First-principles data

1. Al-doped a-Ti0.50Si0.50/Si contact (sample 20, dopant on Si site 2 in plane 5, with 4 Si neighbors): HSE06+SOC energy of segregation from the bulk -0.26 eV, Φ_Bn shift 1.197 eV
2. As hopping along Si⁰-Si²⁺-O at a rough Si(001)/SiO2 interface (entry 27: Si-Si 2.45 Å, Si-O-Si 142°): HSE06 (CP2K, on relaxed structures, arrangements: 3, mesh: 1, spin orbit: False, test path: True) migration barrier height ΔE_m 2.20 eV
3. Ga diffusion step along Si⁰–Si²⁺–O for entry 32 of Si(001)–SiO2 interface model A (Si–Si separation of 2.36 Å, Si–O–Si angle of 142 degrees): HSE06 (VASP, on relaxed structures, arrangements: 3) total-energy change for the migration step -1.79 eV
4. the insertion of SiF(OH) into H3Si-OH: ωB97M-V (PySCF) complex binding energy 21.86 kJ mol⁻¹
5. Σ5(210) copper grain boundary with carbon segregated to interstitial site 3 in a 2-fold supercell: HSE06 (our DFT code, on a learned potential's structure, mesh ang: 24) per-defect segregation energy -0.91 eV, GB energy 0.37 J m-2
6. -4.8%-strained Co(1 ML)/Ir(111) surface with adsorbed oxygen: BEEF-vdW (Quantum ESPRESSO) E_ads(O) from 1/2 to 1 ML -1.44 eV
7. oxygen adlayer on an Ir(111) slab strained by -1.4%: r2SCAN (our DFT code, four layers) energy of adsorption of oxygen at 1/4 ML surface coverage -1.67 eV
8. Sb migration along the Si⁰–Si²⁺–O path at the Si(001)/SiO2 interface (model B, entry 62, Si–Si bond length 2.35 Å, Si–O–Si bond angle 160°): HSE06 defect formation energy relative to the atom in c-Si 3.31 eV
9. P diffusion step along Si³⁺-O-Si³⁺ in SiO2/Si(001) interface model B (across site 6, Si-O-Si bond angle of 137°): PET-MAD (a learned potential) defect formation energy relative to the atom in c-Si 4.55 eV
10. oxygen on Ru(0001) at +2% strain, after 14 L of O2 at 400 K: BEEF-vdW (VASP, hop ceiling: 0.1) E_ad of the most recently adsorbed O atoms -1.86 eV, integral adsorption energy per O atom -2.32 eV
11. Se for Si in plane 2 (site 2, with 2 Ti and 3 Si as neighbours) at a contact of amorphous Ti0.50Si0.50 on Si, sample 14: r2SCAN (VASP, relaxed) energy of segregation from the bulk -2.02 eV, Φ_Bn shift 0.234 eV, dopant-induced volume change 14.4 Å3
12. oxygen adsorbed on a single atomic layer of molybdenum on tungsten (110) after a dose of 116 langmuir of O2 at 400 kelvin: r2SCAN (VASP, hop ceiling: 3, lattice side: 72) E_ad of the most recently adsorbed O atoms -3.40 eV, integral adsorption energy per O atom -4.10 eV
13. Ru (10-12) GB decorated with S on the dilated substitutional site: LDA (Quantum ESPRESSO, on a learned potential's structure, mesh ang: 32) per-defect segregation energy -0.74 eV, GB energy 0.4 J m-2
14. -3%-strained Ir(1 ML)/Pd(111) surface with adsorbed oxygen: BEEF-vdW (Quantum ESPRESSO, free layers: 2, k points: 12, layers: 4) energy of adsorption of oxygen at 1/4 ML surface coverage -1.96 eV, differential O adsorption energy from 1/4 to 1/2 ML -1.46 eV
15. oxygen on Re(0001): r2SCAN (our DFT code, free layers: 2, k points: 12, layers: 4) energy of adsorption of oxygen at 1/4 ML surface coverage -3.84 eV
16. F hopping along Si⁴⁺-O-Si⁴⁺ in amorphous SiO2, model A (across 20: Si-O-Si 133°) with charge -1: HSE06 migration barrier height ΔE_m 0.93 eV
17. a Σ3(112) grain boundary in Mo with O in hole 1, in a 2-fold cell: r2SCAN (VASP, on a learned potential's structure, cutoff ev: 450, mesh ang: 32, semicore: True) per-defect segregation energy -1.52 eV
18. (10-13) boundary between ruthenium grains with C inserted in cavity 1 and O in cavity 2: r2SCAN (VASP, on a learned potential's structure, cutoff ev: 450, mesh ang: 32, semicore: True) per-defect segregation energy -0.81 eV, GB energy -0.35 J m-2
19. O on Pd(111) exposed to 3 L O2 at 350 K: r2SCAN (VASP) E_ad of the most recently adsorbed O atoms -1.59 eV, integral adsorption energy per O atom -1.61 eV
20. As_Si defect at film site 10 of Si/a-Ti0.50Si0.50 interface sample 6 (coordination environment: 4 Ti, 4 Si): r2SCAN dopant-induced volume change 1.98 Å3, energy change remaining after removal of the dopant 0.0016 eV, magnitude of the volume change remaining once the dopant is removed 0.24 Å3
21. S_Si defect at film site 1 of Si/a-Ti0.50Si0.50 interface sample 1 (coordination environment: 4 Ti, 1 Si): r2SCAN (VASP, relaxed, force limit: 0.015, k points: 4) energy of segregation from the bulk -2.67 eV, Φ_Bn shift 0.046 eV, dopant-induced volume change -0.818 Å3
22. Σ3 (110) twist boundary in copper with interstitial sulfur at position 1: PET-MAD (a learned potential, grain ang: 14, relaxed ang: 9) per-defect segregation energy -0.42 eV, grain boundary excess volume 0.851 Å
23. carbon impurity occupying germanium site 5 in plane 2, surrounded by 3 Ge and 1 Si, at an amorphous Ti0.50(Si,Ge)0.50 contact on Si0.5Ge0.5 (wide sample 9): r2SCAN dopant-induced volume change -14.4 Å3, energy change remaining after removal of the dopant 0.0021 eV, magnitude of the volume change remaining once the dopant is removed 0.061 Å3
24. sample 2 of silicon contacted by amorphous Zr0.50Si0.50 with the Si atom at site 2 of plane 2 (adjacent to 1 Zr and 4 Si) replaced by As: r2SCAN dopant-induced volume change 1.74 Å3, energy change remaining after removal of the dopant 0.0014 eV, magnitude of the volume change remaining once the dopant is removed 0.053 Å3
25. chemisorbed oxygen on Ru/Ir(111) capped with one monolayer of Ir (+3% strain): r2SCAN (VASP, free layers: 2, k points: 12, layers: 4, spin orbit: True) energy of adsorption of oxygen at 1/4 ML surface coverage -1.86 eV, perpendicular O vibrational frequency at 1/4 ML 425 cm⁻¹
26. sample 3 of silicon contacted by amorphous Ti0.33Si0.67 with the Si atom at site 2 of plane 1 (adjacent to 1 Ti and 4 Si) replaced by B: HSE06+SOC energy of segregation from the bulk -0.84 eV, Φ_Bn shift -0.02 eV
27. oxygen chemisorbed on a one-atom-thick rhodium overlayer on osmium on the (0001) face of ruthenium: the mean of r2SCAN and BEEF-vdW energy of adsorption of oxygen at 1/4 ML surface coverage -1.83 eV, differential O adsorption energy from 1/4 to 1/2 ML -1.17 eV, E_ads(O) from 1/2 to 1 ML -0.37 eV, change in work function at a coverage of 1/4 monolayer 0.87 eV, perpendicular O vibrational frequency at 1/4 ML 477 cm⁻¹, E(swapped) − E(unswapped) for the top two layers under oxygen 0.082 eV per atom
28. boron diffusion via the Si¹⁺-O-Si⁴⁺ pathway in Si(110)/SiO2 interface model A (across path 34, ∠Si-O-Si = 164°) at a strain of +0.7%: HSE06 defect formation energy relative to the atom in c-Si 1.66 eV, total-energy change for the migration step 0.360 eV, migration barrier height ΔE_m 0.97 eV
29. O2 on Rh(111) at -2% strain, with oxygen at 1/2 ML: HSE06 (our DFT code) activation energy for O2 dissociation 1.2 eV, dissociative ΔE_ads of O2 -1.09 eV, initial work function before O2 adsorbs 6.64 eV
30. O on Pt(111) exposed to 1 L O2 at 400 K: kinetic Monte Carlo on the mean of r2SCAN and BEEF-vdW (remark: a saddle wasn't confirmed) θ_O 0.00 ML
31. Mo Σ3(112) GB + V_Mo (tight site, 2× cell): r2SCAN grain boundary excess volume 0.496 Å, specific grain boundary resistance 0.83 fΩ m²
32. sample 3 of silicon contacted by amorphous Hf0.50Si0.50 with the Si atom at site 2 of plane 1 (adjacent to 3 Hf and 3 Si) replaced by Sn: r2SCAN (VASP, unrelaxed, k points: 4, spin orbit: False) energy of segregation from the bulk 0.29 eV, Φ_Bn shift -0.013 eV